the Fe (bcc) Sigma 13 (510)[001] STGB was studied in r2SCAN (remark: not checked against measurements), where its work of cleaving the perfect crystal on the boundary's planes equals 4.87 J/m².